Within optB88-vdW//rev-vdW-DF2, SiCl₃OH(a) → SiCl₃(a) + OH(a) on the (110) face of CsCl-prototype RuSi terminated by both Ru and Si (remark: the same calculation in rev-vdW-DF2 missed its lab check; DFT didn't follow the whole path) is found to have a barrier height from the adsorbed reactant to the transition state of 0.78 eV and a saddle-point energy with respect to the gaseous reactant of 0.17 eV. Within ωB97M-V/SMD//B3LYP-D4 with 12 explicit outer waters, the displacement of one H₂O from aqueous [In(H₂O)₆]³⁺ by S₂O₃²⁻ to form [In(S₂O₃)(H₂O)₅]⁺ (ligand, in any protonation state: thiosulfate) (remark: this method missed its lab check; the method's mean absolute error on like measurements is 1.8 log units; a structure keeps a stray imaginary mode) is found to have a log₁₀ K_bind (25 °C) of 4.1 and a standard reaction Gibbs energy at 25 °C of -23.1 kJ/mol. Within r2SCAN, an O atom (bonded to 4 In; 3.47 Å from the defect) at interstitial H (charge +1; as a hydroxyl; nearest metals In at 2.4 Å, In at 2.8 Å, In at 2.8 Å, In at 2.9 Å and Ga at 3.0 Å) in amorphous In-Ga-Zn oxide (In:Ga:Zn = 4:1:1) (remark: such values missed their lab check; a learned potential made the glass) is found to have an oxygen-17 quadrupolar coupling C_Q of -1.87 MHz and an asymmetry parameter η of the electric field gradient tensor of 0.74. the dissociation of an isolated POF₃ molecule into POF₂ and F⁻ upon capture of a free electron was studied in PBE0-D3(BJ)//ωB97X-D3(BJ) (remark: not checked against measurements), where its thermodynamic threshold (T = 0 K) equals 2.62 eV. Interstitial Rh in beta-Si3N4 in P63/m (net spin 1 μB at charge -2 and 0 μB at charge -3) was studied in r2SCAN (remark: one charge is never the lowest (negative U); the same atoms are lower as another defect; such values missed their lab check), where its PL band width W(0 K) for hole capture by the -3 state equals 0.52 eV. The reaction SiH4(g) + H* → SiH3* + H2(g) (exchange with a surface group; the molecule's Si atom gives one of its own H atoms to the leaving group, and takes the surface's) at a surface Si atom on Si(111) surface with H termination (1.15 nm² surface cell) was studied in transition-state theory on RPBE//r2SCAN+rVV10 (remark: not checked against measurements), where its log10(rate/s⁻¹) per free site from the gas at 1 Torr, 400 °C equals -11.8, its log10(rate/s⁻¹) per free site from the gas at 1 Torr, 600 °C equals -7.6, its log10(rate/s⁻¹) per free site from the gas at 1 Torr, 800 °C equals -5.0 and its log10(rate/s⁻¹) per free site from the gas at 1 Torr, 1000 °C equals -3.1. Within B3LYP-D4/C-PCM, the reaction of the OH⁻ anion with Ge(OH)F₂–OGe(OH)₃ (model compound for GeO₂) that cleaves the Ge–O linkage in water (1 M etchant, 3 more waters treated explicitly, associative channel) (remark: this method missed its lab check) is found to have a ΔG(lower → upper point) at T = 25 °C using the barrier-determining pair from ωB97M-V of 56.0 kJ/mol. the 8-formula-unit BaTiO₃ perovskite supercell with 2 Sn substituted for Ti (one quasi-random cell, stress-free, space group Cm, pseudocubic axes a ≤ b ≤ c, single domain at 0 K and fixed strain) was studied in LDA (remark: the same calculation in r2SCAN+rVV10 missed its lab check; seems to include a switch that may be irreversible; the cell is polar, so this may be a frozen ferroelectric's response), where its large-signal εr (E ∥ b, ±1 MV/cm) equals 148, its induced polarization along b at 1 MV/cm (stiffer sense) equals 4.01 μC/cm2, its energy-storage density W at E = 1 MV/cm (E ∥ b, stiffer polarity) equals 1.85 J/cm³, its b-axis polarization induced by a 1 MV/cm field of the softer polarity equals 22.08 μC/cm2 and its stored energy density ∫E dP from 0 to 1 MV/cm along b, on the softer side of the P–E curve equals 2.44 J/cm³. Y adatom on substrate-free graphene with a nanopore of four missing atoms (one C and its three nearest neighbours) (as adsorbed) was studied in r2SCAN+rVV10 (remark: this method missed its lab check), where its out-of-plane distance from the centre plane of the sheet equals 1.17 Å. Within PBE0-D3(BJ)//ωB97X-D3(BJ), gaseous IrF2Cl (name: chlorodifluoroiridium) (remark: not checked against measurements) is found to have a vertical ionisation energy (VIE) of 10.42 eV and an electron affinity (vertical) of 2.68 eV. H interstitial in low-density amorphous InGaZnO₄ (5.53 g/cm³) (mean over O sites coordinated by 2 In and 2 Zn) was studied in r2SCAN (remark: a learned potential made the glass; not checked against measurements), where its energy relative to the average O site, charge +1 equals -0.04 eV. Within binary-encounter-Bethe (BEB) theory on Hartree-Fock orbitals with an ωB97M-V threshold, gaseous IrHCl (name: chlorohydridoiridium) (remark: not checked against measurements; Hartree-Fock's electronic state may differ from DFT's) is found to have a peak electron-impact total ionization cross section (TICS) of 9.84 Å² and an electron kinetic energy at the ionisation cross-section peak (E_peak) of 71 eV. Within r2SCAN+rVV10, Cl-adsorbed Mo(110) (θ = 3.6 Cl/nm², initially adsorbate-free surface) (0.84 nm² surface cell) is found to have a ⟨q_Bader⟩ before modification, surface Mo sites taking up 1 added Cl of -0.07 e, a mean Bader charge of surface Mo bonded to 1 added Cl, after modification of 0.13 e, an initial mean bond distance to back-bonded Mo neighbours, intact bonds, for surface Mo that takes up 1 added Cl of 2.695 Å and an average backbond length to Mo after the modification for surface Mo bound to 1 of the added Cl (intact backbonds only) of 2.711 Å. Within r2SCAN+rVV10, monoclinic (P21/c) Hf0.5Zr0.5O2 with Si on 6.25% of the cation sites (clamped to the polar phase's (001) plane at -1% biaxial strain, in its own lowest orientation, one quasi-random Hf15Zr15Si2O64 cell) (remark: not checked against measurements; the monoclinic phase is strongly distorted) is found to have a theoretical band gap (counting any defect levels) of 4.5 eV. Within HSE06 on r2SCAN geometries, an O atom (bonded to 2 In, 1 Ga and 1 Zn at 1.93 to 2.16 Å) (the higher in coupling of 2 such) in amorphous multicomponent oxide with In, Ga and Zn cations in a mole ratio of 2:1:1 (no defects, quench #2) (remark: such values missed their lab check; a learned potential made the glass; the sign means little, as η is near 1) is found to have an oxygen-17 quadrupolar coupling C_Q of -0.96 MHz. Within r2SCAN, Ru solute atom in the Σ9 (221)/[11̄0] symmetric tilt GB of face-centred cubic Cu (Cu substitutional site, 1.6 Å off the boundary plane, 1 solute/0.77 nm²) (remark: this method missed its lab check) is found to have a solute binding energy relative to a substitutional site in bulk Cu, negative if bound of 0.02 eV. A freestanding NW (wire axis ∥ [100], D = 0.65 nm) of tetragonal Al₃Ti in I4/mmm (D022 structure, 8 atoms per repeat, as Al6Ti2, 300 K, current along the wire) was studied in r2SCAN (remark: not checked against measurements; magnetic here, unlike the bulk, perhaps spuriously; very sensitive to the Fermi level), where its ballistic conductance G with a rigid -0.2 eV shift of the Fermi level equals 4.10 G₀, its ballistic conductance G with a rigid -0.1 eV shift of the Fermi level equals 2.70 G₀, its ballistic conductance G with a rigid +0.1 eV shift of the Fermi level equals 1.89 G₀ and its ballistic conductance G with a rigid +0.2 eV shift of the Fermi level equals 1.78 G₀. 1/2[11̄1](110) slip in cubic AlIr in Pm3̄m was studied in r2SCAN, where its magnitude of the slip displacement vector equals 2.593 Å. Within ωB97M-V/C-PCM//B3LYP-D4, aq. Cl₂ oxidation of In(OH)₂(H₂O)-PH₂ (In-P bond, InP cluster model) (microsolvated by 3 additional H2O, c(etchant) = 1 mol/L, oxidation in multiple steps) (remark: this method missed its lab check; in ωB97M-V/SMD it lies below a neighboring minimum, so is no barrier from that side; includes the metal's uptake of water; the metal may hold too few waters) is found to have a Gibbs energy of the first transition state relative to the separated reactants (P-Cl forms and Cl-Cl breaks, 25 °C) of -7.8 kJ/mol. Mo substituting for S in free-standing monolayer 2H-MoS₂ was studied in HSE06 (remark: not checked against measurements), where its energy of formation of the charge-neutral defect, using elemental bcc Mo and α-phase S as references equals 4.98 eV, its formation energy of the neutral defect under Mo-rich conditions equals 3.52 eV and its formation energy of the neutral defect under S-rich conditions equals 7.90 eV. An In atom (bonded to 3 C, and to O of the surface) of intact adsorbed InMe3 on α-cristobalite SiO₂(101) with OSiMe3 and OH coverages of 2.4 and 2.4 nm⁻² (adsorbed at an areal density of 0.61/nm²) was studied in HSE06 ΔSCF on r2SCAN+rVV10 geometries (remark: its lab check passed, but had no case like this; one of several forms of this termination; its calibration, in a metal, may not carry over), where its indium 3d5/2 ionisation energy referred to the adsorbate-free surface's vacuum level after calibration against a single measured line equals 448.67 eV. Within rev-vdW-DF2, an adlayer of CH3C on Ni-terminated δ-Ni2Si(100) (axes b < a < c) (1.05 nm² cell) is found to have an electron work function at a surface coverage of 9.6 nm⁻² of 3.43 eV and a mean Bader charge per adsorbate at 9.6 per nm² of -0.78 e. Pca2₁ HfO₂ with 6.25% Ti on the cation sites ((001) thin film, -2% epitaxial strain, one Hf₃₀Ti₂O₆₄ SQS supercell, lowest unconstrained path found for ferroelectric switching of 32 f.u.) was studied in HSE06 on r2SCAN+rVV10 geometries (remark: not checked against measurements; the path passes a structure below both polar states), where its polarisation switching barrier equals 33.9 meV per formula unit. the product complex of the gas-phase silylation Pt(MeCp)(CH3)3 + SiH4 → Pt(SiH3)(CH3)3 + MeCpH (singlet; MeCpH: 1-methylcyclopentadiene) was studied in ωB97M-V//ωB97X-D3(BJ) (remark: not checked against measurements), where its H(298 K) − ΣH(free reactants, 298 K) equals -18.8 kJ/mol. Within r2SCAN+rVV10, polar orthorhombic (Pca21) HfO2 with Er on 6.25% of the cation sites and compensating vacancies on 1.56% of the O sites ((111) film at 0% biaxial strain, one quasi-random Hf30Er2O63 cell, single domain, axis 1 the long one and 3 along the polarization as counted from fluorite) is found to have a clamped-ion piezoelectric stress constant e33 of 0.58 C m⁻², an e33, ionic part of -1.85 C m⁻² and a clamped-ion elastic stiffness constant c33 of 444 GPa. gaseous Pt(CO)3 (name: tricarbonylplatinum) was studied in binary-encounter-Bethe (BEB) theory on Hartree-Fock orbitals with an ωB97M-V threshold (remark: not checked against measurements; Hartree-Fock's electronic state may differ from DFT's), where its peak electron-impact total ionization cross section (TICS) equals 13.4 Å² and its electron kinetic energy at the ionisation cross-section peak (E_peak) equals 90 eV. The reaction PH3(g) → PH2* + H* (dissociative adsorption; PH2 goes to the Si atom and H to the Ge atom) at two bonded surface atoms (bare Si and bare Ge) on H-terminated Si(110) except at the reaction site (1.25 nm² surface cell) was studied in HSE06-D3(BJ)//r2SCAN+rVV10 with a ωB97M-V cluster correction (remark: not checked against measurements), where its pre-reaction adsorption energy, negative when bound equals -1.09 eV and its energy change on going from the separated reactants to the product equals -2.06 eV. the formation of the C₂H₃⁺/CH₃⁻ ion pair in electron collisions with free C₃H₆ molecules (parent molecule: propene) was studied in PBE0-D3(BJ)//ωB97X-D3(BJ) (remark: not checked against measurements), where its thermodynamic threshold (T = 0 K) equals 13.01 eV. Within binary-encounter-Bethe (BEB) theory on Hartree-Fock orbitals with an ωB97M-V threshold, gaseous MgCl(NH2) (name: amidochloromagnesium) (remark: not checked against measurements) is found to have a peak electron-impact total ionization cross section (TICS) of 8.63 Å² and an electron kinetic energy at the ionisation cross-section peak (E_peak) of 66 eV. Mo migration by the vacancy mechanism in ZrN in Fm-3m (on Zr's site, paired with a vacancy of Zr) was studied in r2SCAN (remark: this method missed its lab check), where its diffusion activation energy at constant vacancy concentration equals 3.78 eV. An O atom (bonded to 1 In and 2 Zn; 3.18 Å from the defect) at interstitial H (charge +1; as a hydroxyl; nearest metals Zn at 2.5 Å, In at 2.6 Å, In at 2.7 Å, In at 3.1 Å and Ga at 3.2 Å) in amorphous multicomponent oxide with In, Ga and Zn cations in a mole ratio of 5:1:6 was studied in HSE06 on r2SCAN geometries (remark: such values missed their lab check; a learned potential made the glass), where its oxygen-17 quadrupolar coupling C_Q equals 4.46 MHz. the gas-phase dissociative electron attachment e⁻ + AlCl(NCO) → Al(NCO) + Cl⁻ was studied in ωB97M-V//ωB97X-D3(BJ) (remark: not checked against measurements), where its thermodynamic threshold (T = 0 K) equals -0.68 eV.